First-principles data

Task: estimate the r²SCAN+rVV10 result for orthorhombic BaSeS [Cmcm].
Answer: pressure coefficient of the band gap dE_g/dP -89.8 meV/GPa, computed slope of Eg versus the natural logarithm of volume 2.72 eV and bulk modulus −V(∂P/∂V) 30.3 GPa

Task: estimate the DFT (r2SCAN) result for monoclinic CsNb(PO₄)₂ [C2/m].
Answer: pressure coefficient of the band gap dE_g/dP 37.2 meV/GPa, computed slope of Eg versus the natural logarithm of volume -0.91 eV, computed volume deformation potential of the minimum direct band gap -1.38 eV and bulk modulus −V(∂P/∂V) 24.6 GPa

Task: estimate the DFT (r2SCAN) result for orthorhombic Cs₂Al₂Si₃O₁₀ [Fdd2].
Answer: pressure coefficient of the band gap dE_g/dP 213 meV/GPa, computed slope of Eg versus the natural logarithm of volume -6.48 eV, computed volume deformation potential of the minimum direct band gap -6.48 eV and bulk modulus −V(∂P/∂V) 30.4 GPa

Task: estimate the r²SCAN+rVV10 result for rhombohedral BiAuIn₄Se₈ [R3m].
Answer: pressure coefficient of the band gap dE_g/dP 7.5 meV/GPa, computed slope of Eg versus the natural logarithm of volume -0.47 eV, computed volume deformation potential of the minimum direct band gap -1.24 eV and bulk modulus −V(∂P/∂V) 63.0 GPa

Q: What does r²SCAN+rVV10 give for triclinic PbSbF₇ [P-1]?
A: The pressure coefficient of the band gap dE_g/dP is -73.1 meV/GPa, the computed slope of Eg versus the natural logarithm of volume is 2.83 eV, the computed volume deformation potential of the minimum direct band gap is 2.73 eV and the bulk modulus −V(∂P/∂V) is 38.7 GPa.

Task: estimate the r²SCAN+rVV10 result for C2H2N6 [P21/c].
Answer: pressure coefficient of the band gap dE_g/dP -139 meV/GPa, computed slope of Eg versus the natural logarithm of volume 2.82 eV, computed volume deformation potential of the minimum direct band gap 1.71 eV and bulk modulus −V(∂P/∂V) 20.4 GPa

Task: estimate the r²SCAN+rVV10 result for monoclinic C₄H₁₂ORe [C2/c].
Answer: pressure coefficient of the band gap dE_g/dP -48.5 meV/GPa, computed slope of Eg versus the natural logarithm of volume 0.56 eV, computed volume deformation potential of the minimum direct band gap 0.41 eV, volume scaling exponent of the magnetic moment 0.06 and bulk modulus −V(∂P/∂V) 11.5 GPa

Task: estimate the r²SCAN+rVV10 result for Rb3Ta2AsS11 [Cc].
Answer: pressure coefficient of the band gap dE_g/dP -29.0 meV/GPa, computed slope of Eg versus the natural logarithm of volume 0.56 eV, computed volume deformation potential of the minimum direct band gap 0.53 eV and bulk modulus −V(∂P/∂V) 19.4 GPa

Q: What does DFT (r2SCAN) give for CuZrF6 [P-1]?
A: The pressure coefficient of the band gap dE_g/dP is -33.3 meV/GPa, the computed slope of Eg versus the natural logarithm of volume is 0.32 eV, the computed volume deformation potential of the minimum direct band gap is 0.35 eV, the volume scaling exponent of the magnetic moment is -0.02 and the bulk modulus −V(∂P/∂V) is 9.5 GPa.

Task: estimate the DFT (r2SCAN) result for BaGd2PtO5 [P4/mbm].
Answer: pressure coefficient of the band gap dE_g/dP 5.2 meV/GPa, computed slope of Eg versus the natural logarithm of volume -0.74 eV, computed volume deformation potential of the minimum direct band gap -1.22 eV, volume scaling exponent of the magnetic moment 0.02 and bulk modulus −V(∂P/∂V) 144 GPa

Q: What does r²SCAN+U give for orthorhombic cobalt(III) phosphate (CoPO₄) [Pna2₁]?
A: The pressure coefficient of the band gap dE_g/dP is 68.0 meV/GPa, the computed slope of Eg versus the natural logarithm of volume is -1.02 eV, the volume scaling exponent of the magnetic moment is -0.02 and the bulk modulus −V(∂P/∂V) is 14.9 GPa.

Task: estimate the DFT (r2SCAN) result for monoclinic lead phosphate (Pb₃(PO₄)₂) [C2/c].
Answer: pressure coefficient of the band gap dE_g/dP 37.6 meV/GPa, computed slope of Eg versus the natural logarithm of volume -1.46 eV, computed volume deformation potential of the minimum direct band gap -1.46 eV and bulk modulus −V(∂P/∂V) 38.8 GPa
Experiment gives Pb3(PO4)2 (trigonal high-pressure phase, R-3m) a bulk modulus of 43.93 GPa (298 K, fit to data at 1.8-6 GPa, extrapolated to zero pressure, compression).

Task: estimate the DFT (r2SCAN) result for monoclinic SrZr(PO₄)₂ [C2/m].
Answer: pressure coefficient of the band gap dE_g/dP 21.3 meV/GPa, computed slope of Eg versus the natural logarithm of volume -1.22 eV, computed volume deformation potential of the minimum direct band gap -1.22 eV and bulk modulus −V(∂P/∂V) 57.6 GPa

Task: estimate the DFT (r2SCAN) result for orthorhombic ordered Cd₀.₂₅Zn₀.₇₅O [Pmn2₁].
Answer: pressure coefficient of the band gap dE_g/dP 4.8 meV/GPa, computed slope of Eg versus the natural logarithm of volume -0.66 eV, computed volume deformation potential of the minimum direct band gap -0.66 eV and bulk modulus −V(∂P/∂V) 138 GPa

Task: estimate the DFT (r2SCAN) result for BaW2TeO9 [P21].
Answer: pressure coefficient of the band gap dE_g/dP -32.9 meV/GPa, computed slope of Eg versus the natural logarithm of volume 2.03 eV, computed volume deformation potential of the minimum direct band gap 0.27 eV and bulk modulus −V(∂P/∂V) 61.8 GPa

Task: estimate the DFT (r2SCAN) result for rhombohedral ordered W₀.₅Mo₀.₅O₃ [R3m].
Answer: pressure coefficient of the band gap dE_g/dP -28.5 meV/GPa, computed slope of Eg versus the natural logarithm of volume 3.93 eV, computed volume deformation potential of the minimum direct band gap 4.05 eV and bulk modulus −V(∂P/∂V) 138 GPa